Simulation summary

hybrid DFT (HSE06) gives O5 V1 Y2 in C2/c (remark: doubtful) a theoretical width of the largest electronic gap close to EF of 2.777 eV.
DFT (r2SCAN) gives the (110) surface of Br6 Cs2 Na1 Ti1 in Fm-3m (11.5 Å film) a max. atomic spin moment ms of 0.932 μ_B.
DFT (r2SCAN) gives a (11-20) slab of Hf1 P2 Y1 (about 8 Å thick (on the ordered crystal's own axes), with Lu for the outermost Y) a DOS near EF (about ±0.2 eV) of 0.403 states/eV per atom.
r²SCAN+D3(BJ) predicts that a sheet of KOsOCl4 in C2/m (2 layers) has an energy of cleavage of 0.25 J m-2.